DFT results

Cs₂LiSb₂Y (P4₂/nmc, no. 137) by DFT-HSE06 -> calculated smallest direct band-gap energy E_g,dir 2.09 eV
F₆LuMn (C2/c, no. 15) by r²SCAN+U -> average volume per atom 20.4 Å³/atom